First-principles data

hcp Cu, (10$\bar{1}$0) slab, t$_{film}$ = 10.9 Å; DFT (PBE); near-Fermi-level density of states (DOS, window half-width ≈ 0.2 eV): 0.342 states/eV per atom
hcp Al (P63/mmc), (10-10) surface, 4.9 Å film; DFT (r2SCAN); near-Fermi-level density of states (DOS, window half-width ≈ 0.2 eV): 0.417 states/eV per atom
Nb1 W3 (Cmmm), (010) slab, t$_{film}$ = 6.7 Å; DFT (PBEsol) (remark: doubtful); near-Fermi-level density of states (DOS, window half-width ≈ 0.2 eV): 0.910 states/eV per atom
Ca1 Ga2 Pb2 Zr1 (Amm2), (010) slab, t$_{film}$ = 6.5 Å; DFT (PBE); near-Fermi-level density of states (DOS, window half-width ≈ 0.2 eV): 0.580 states/eV per atom
ThSb (Fm-3m), (001) surface, 15.7 Å film; DFT (PBEsol); near-Fermi-level density of states (DOS, window half-width ≈ 0.2 eV): 0.670 states/eV per atom
Ni1 Sb2 (Pnnm), (100) slab, t$_{film}$ = 10.4 Å; DFT (PBE); near-Fermi-level density of states (DOS, window half-width ≈ 0.2 eV): 0.352 states/eV per atom
C54 TiSi2 (Fddd), (001) surface, 4.3 Å film; DFT (PBE); near-Fermi-level density of states (DOS, window half-width ≈ 0.2 eV): 0.780 states/eV per atom
O4 Sn1 W1 (Cmmm), (100) slab, t$_{film}$ = 13.6 Å; RPBE; near-Fermi-level density of states (DOS, window half-width ≈ 0.2 eV): 0.268 states/eV per atom
ThCr2Si2-type BaRh$_2$As$_2$, (101) slab, t$_{film}$ = 7.7 Å; DFT (PBEsol); near-Fermi-level density of states (DOS, window half-width ≈ 0.2 eV): 0.294 states/eV per atom
Ge1 Si1 W1 (I4mm); DFT-LDA; near-Fermi-level density of states (DOS, window half-width ≈ 0.2 eV): 0.157 states/eV per atom; average electron speed at the Fermi level: 4.981 10⁵ m/s
ordered Hf$_{0.5}$Zr$_{0.5}$ (R$\bar{3}$m), (10$\bar{1}$0) slab, t$_{film}$ = 3.6 Å; DFT (PBE); near-Fermi-level density of states (DOS, window half-width ≈ 0.2 eV): 1.689 states/eV per atom
L12 Au3Ni (Pm-3m), (111) surface, 9.2 Å film; DFT (PBE) (remark: doubtful); near-Fermi-level density of states (DOS, window half-width ≈ 0.2 eV): 0.754 states/eV per atom
WMo2 (I4/mmm); DFT (PBEsol); near-Fermi-level density of states (DOS, window half-width ≈ 0.2 eV): 0.559 states/eV per atom; average electron speed at the Fermi level: 7.188 10⁵ m/s
Heusler Ni$_2$MnSn (Fm$\bar{3}$m), (110) slab, t$_{film}$ = 4.2 Å; DFT (PBEsol); near-Fermi-level density of states (DOS, window half-width ≈ 0.2 eV): 0.768 states/eV per atom; electron spin polarization in an energy window around E$_F$: -20.07 %; largest single-site spin moment (m$_{max}$): 3.730 μB
Al5 Cu3 Rh2 (Cm), (010) slab, t$_{film}$ = 6.1 Å; DFT (r2SCAN); near-Fermi-level density of states (DOS, window half-width ≈ 0.2 eV): 0.429 states/eV per atom
In2 Sn1, (001) surface slab, ~7 Å thick ({110} of the parent tetragonal lattice), outermost In replaced by Cd; RPBE; near-Fermi-level density of states (DOS, window half-width ≈ 0.2 eV): 0.522 states/eV per atom